Simulation summary

rhombohedral Ga3AlCdMgO8 [R3m] by PBEsol -> E_mix (ref. MgCdGa4O8 and MgCdAl4O8, both F-43m) 3.581 meV per atom